Computed values

Q: What does DD-PBE0 on HSE06 geometries give for the O interstitial in β-Si3N4 (#176) (charge +1, spin 1/2, about C1 symmetry, nucleus: N with 3 Si at 1.70 to 1.75 Å, 3.29 Å from the atom with the most spin)?
A: The isotropic ¹⁴N hyperfine coupling a is 4.29 MHz, the axial ¹⁴N hyperfine coupling b (A∥ = a + 2b) is 1.12 MHz, the quadrupole coupling eQVzz/h of ¹⁴N is -2.25 MHz and the net spin on the atom (in its Voronoi cell) is 0.018 electrons.